Computed values

PtPd2Cs2Se4 (space group Fmmm, orthorhombic), (010) biaxial strain, ε = -1.5% by DFT-PBEsol -> strain energy 1.263 meV atom⁻¹, average in-plane stress (σxx + σyy)/2 (tensile > 0) -0.485 GPa
PbZrBa2O6 (space group Fm-3m, cubic), -0.5% [111] uniaxial strain by PET-MAD-S 1.6 (machine-learned potential) -> strain energy 0.243 meV atom⁻¹, σ (uniaxial, tension positive) -1.003 GPa
SnLa2BaO6 (space group R3, rhombohedral), -3% [0001] uniaxial strain by r2SCAN+SOC -> strain energy 3.239 meV atom⁻¹, σ (uniaxial, tension positive) -2.022 GPa
aluminum sulfide (space group C2/m, monoclinic), (001) biaxial strain, ε = -2% by MACE-MPA-0+D3(BJ) (machine-learned potential) -> strain energy 7.162 meV atom⁻¹, average in-plane stress (σxx + σyy)/2 (tensile > 0) -2.702 GPa
ordered CaCuAs0.5Sb0.5 (space group P-6m2, hexagonal), +2.4% biaxial strain parallel to (10-10), zero out-of-plane strain by DFT-HSE06 -> strain energy 10.25 meV atom⁻¹, average in-plane stress (σxx + σyy)/2 (tensile > 0) 2.949 GPa
calcium fluoride (space group Fm-3m, cubic), [110]–[001] shear strain: +3.38% by DFT-r2SCAN -> strain energy 1.684 meV atom⁻¹, stress in shear 1.187 GPa
Sr2OPo (space group P4/nmm), +4.5% shear strain between [001] and [110] by PET-MAD-S 1.6 (machine-learned potential) -> strain energy 2.161 meV atom⁻¹, stress in shear 0.587 GPa
MoV2O8 (space group Cmm2, orthorhombic), -1% [100] uniaxial strain by DFT-r2SCAN -> strain energy 0.840 meV atom⁻¹, σ (uniaxial, tension positive) -2.021 GPa
IrAsTe (space group Pmn21, orthorhombic), (100) biaxial strain, ε = +1% by rSCAN -> strain energy 3.533 meV atom⁻¹, average in-plane stress (σxx + σyy)/2 (tensile > 0) 2.694 GPa
ordered Cd0.2Hg0.4Zn0.4Se (space group I-4m2, tetragonal), (001) biaxial strain, ε = +1% by DFT-r2SCAN -> strain energy 0.845 meV atom⁻¹, average in-plane stress (σxx + σyy)/2 (tensile > 0) 0.506 GPa
chalcopyrite zinc germanium phosphide, (110) biaxial strain, ε = +0.5% by DFT (LDA) -> strain energy 0.583 meV atom⁻¹, average in-plane stress (σxx + σyy)/2 (tensile > 0) 0.961 GPa
CdI2-type hafnium diselenide, +1.6% [1-100] uniaxial strain by PET-MAD-S 1.6+D3(BJ) (machine-learned potential) -> strain energy 2.088 meV atom⁻¹, σ (uniaxial, tension positive) 1.684 GPa
CaMg2H6 (space group P4/mmm), +1.6% biaxial strain in the (110) plane by DFT (LDA) -> strain energy 1.832 meV atom⁻¹, average in-plane stress (σxx + σyy)/2 (tensile > 0) 1.756 GPa
Al2SnSe (space group I-42d), +1% biaxial strain in the (110) plane by vdW-DF2 -> strain energy 0.640 meV atom⁻¹, average in-plane stress (σxx + σyy)/2 (tensile > 0) 0.747 GPa
chalcopyrite magnesium silicon arsenide (space group I-42d, tetragonal), [001]–[100] shear strain: +3.6% by SCAN -> strain energy 4.502 meV atom⁻¹, stress in shear 1.724 GPa
Cu2AgPS4 (space group Pmn21, orthorhombic), (001) biaxial strain, ε = +0.8% by PET-OMat-S (machine-learned potential) -> strain energy 0.931 meV atom⁻¹, average in-plane stress (σxx + σyy)/2 (tensile > 0) 0.967 GPa
Ag3As11 (space group Cm), +2% biaxial strain in the (001) plane, other dimensions held by DFT-r2SCAN -> strain energy 5.512 meV atom⁻¹
silicon ditelluride (space group Ibam, orthorhombic), (001) biaxial strain, ε = +0.75% by r2SCAN+D3(BJ) -> strain energy 0.294 meV atom⁻¹, average in-plane stress (σxx + σyy)/2 (tensile > 0) 0.181 GPa
ordered Mg0.5Hg0.5Se (space group I-42d, tetragonal), +2% axial strain along [001] at fixed cross-section by DFT-PBEsol -> strain energy 2.089 meV atom⁻¹, σ (uniaxial, tension positive) 1.213 GPa
AlLiCs2Cl6 (space group Fm-3m, cubic), (111) biaxial strain, ε = +2.25% by DFT-PBEsol -> strain energy 4.055 meV atom⁻¹, average in-plane stress (σxx + σyy)/2 (tensile > 0) 1.102 GPa
LuSbI6 (space group C2), +2% biaxial strain in the (001) plane by optB88-vdW -> strain energy 3.051 meV atom⁻¹, average in-plane stress (σxx + σyy)/2 (tensile > 0) 0.563 GPa
2H-tungsten diselenide (space group P63/mmc, hexagonal), [11-20]–[1-100] shear strain: +3.6% by optB88-vdW -> strain energy 6.148 meV atom⁻¹, stress in shear 2.545 GPa
ordered Cu2Sn0.5Si0.5S3 (space group Cm, monoclinic), -3.6% biaxial strain parallel to (001), zero out-of-plane strain by r2SCAN+D3(BJ) -> strain energy 30.47 meV atom⁻¹, average in-plane stress (σxx + σyy)/2 (tensile > 0) -7.982 GPa
Zn3Cd2In2S8 (space group F222), -1.2% biaxial strain in the (001) plane by DFT-PBEsol -> strain energy 1.390 meV atom⁻¹, average in-plane stress (σxx + σyy)/2 (tensile > 0) -0.838 GPa
CsRbK2Cd4As4 (space group C2/m), +1.2% uniaxial strain along [001] by MACE-MPA-0 (machine-learned potential) -> strain energy 0.783 meV atom⁻¹, σ (uniaxial, tension positive) 0.632 GPa
bismuthinite (bismuth sulfide) (space group Pnma, orthorhombic), -1.6% [001] uniaxial strain by r2SCAN+D3(BJ) -> strain energy 1.155 meV atom⁻¹, σ (uniaxial, tension positive) -0.934 GPa
barium metasilicate (space group R-3m, rhombohedral), (11-20) biaxial strain, ε = +2.4% by PET-OMat-S (machine-learned potential) -> strain energy 12.72 meV atom⁻¹, average in-plane stress (σxx + σyy)/2 (tensile > 0) 6.608 GPa
gamma-silicon nitride (space group Fd-3m, cubic), (111) biaxial strain, ε = +1% by DFT-r2SCAN -> strain energy 4.355 meV atom⁻¹, average in-plane stress (σxx + σyy)/2 (tensile > 0) 8.290 GPa
Si5CGe4 (space group R3m), -3% uniaxial strain along [0001] by SevenNet-l3i5 (machine-learned potential) -> strain energy 7.973 meV atom⁻¹, σ (uniaxial, tension positive) -4.274 GPa
AlGa2BP4 (space group Amm2, orthorhombic), -4.5% [010] uniaxial strain by MACE-MPA-0 (machine-learned potential) -> strain energy 15.63 meV atom⁻¹, σ (uniaxial, tension positive) -5.956 GPa
CdBeSe2 (space group P-4m2, tetragonal), (001) biaxial strain, ε = +1% by DFT-PBEsol -> strain energy 0.999 meV atom⁻¹, average in-plane stress (σxx + σyy)/2 (tensile > 0) 0.739 GPa
SiSSe (space group Ima2, orthorhombic), (010) biaxial strain, ε = -1% by r2SCAN+D3(BJ) -> strain energy 0.894 meV atom⁻¹, average in-plane stress (σxx + σyy)/2 (tensile > 0) -0.542 GPa